Calculated properties

1. hexagonal HfCuGa (P-6m2), in the unit cell of HfAuGa: SCAN+rVV10 (remark: doubtful: it relaxed to a cell whose proportions differ from the given one's by over 8%) computed energy band gap 0.00 eV
2. GaB4As3PSb (P1): DSH computed energy band gap 1.49 eV
3. orthorhombic Pd5Al3 (Cmmm), in the unit cell of Ni5Al3: HSE06 hybrid DFT computed energy band gap 0.00 eV
4. hexagonal CaAuAl (P-62m): r2SCAN meta-GGA computed energy band gap 0.00 eV
5. tetragonal PtZn2Ga (P4/mmm): vdW-DF3-opt1 computed energy band gap 0.00 eV
6. MgHgZn2S4 (R3m): DD-RSH-CAM computed energy band gap 2.47 eV
7. HgAl2SeTe3 (P1): DFT-LDA computed energy band gap 1.08 eV
8. monoclinic Ca4H6BrCl (C2/m), +1.5% equibiaxial strain in (010), other strain components zero: HSE06 hybrid DFT computed energy band gap 2.55 eV
9. MgTiIrGa (F-43m), -1% uniaxial strain along [111]: HSE06 hybrid DFT computed energy band gap 1.65 eV
10. SnGe12Si3 (P3m1), -1.5% biaxial strain in the (0001) plane: HSE06 hybrid DFT computed energy band gap 0.18 eV
11. V5Al (Cmmm), on the lattice of Nb5Al: PBEsol+DMFT computed energy band gap 0.00 eV
12. cubic Cs2PbBr6 (Fm-3m), in the unit cell of Cs2TiBr6: TM computed energy band gap 0.20 eV